DFT results

With r²SCAN+rVV10, we obtain for orthorhombic Ba5GeN2 in Pmmn a total magnetic moment per atom of 0.0 μB/atom. With r²SCAN+rVV10, we obtain for monoclinic ScGaSb2 in P2/m a total magnetic moment per atom of 0.0 μB/atom. With r²SCAN+rVV10, we obtain for orthorhombic Sn2Sb2O5 in Cmc21 a total magnetic moment per atom of 0.0 μB/atom. With DFT (r2SCAN), we obtain for monoclinic YTi4N5 in P21/m a total magnetic moment per atom of 0.0 μB/atom. Calculations on Ca3ZnCoO6 in R-3c with r²SCAN+U yield a total magnetic moment per atom of 0.1 μB/atom. With r²SCAN+rVV10, we obtain for Na2OsF7 in P-1 (remark: the magnetic order is undecided) a total magnetic moment per atom of 0.1 μB/atom. Calculations on hexagonal Ni2ZnAs2 in P-6m2 with r²SCAN+rVV10 yield a total magnetic moment per atom of 0.0 μB/atom. With r²SCAN+U, we obtain for rhombohedral Cu2FeSc3O7 in R3m a total magnetic moment per atom of 0.0 μB/atom. Calculations on orthorhombic MgHg2Se3 in Imm2 with r²SCAN+rVV10 yield a total magnetic moment per atom of 0.0 μB/atom. With r²SCAN+U, we obtain for ZnNiO2 in Fd-3m a total magnetic moment per atom of 0.0 μB/atom. Calculations on monoclinic Sr2ZrSe4 in Cm with DFT (r2SCAN) yield a total magnetic moment per atom of 0.0 μB/atom. Calculations on monoclinic BiCd2Cl7 in P21 with HSE06+D3 yield a total magnetic moment per atom of 0.0 μB/atom.